* Ag4MoWO8 (F-43m): HSE (remark: doubtful: the cell and its end members may not have kept one structure) enthalpy of mixing ΔH_mix from the Fd-3m end members Ag2MoO4 and Ag2WO4 -0.135 meV/atom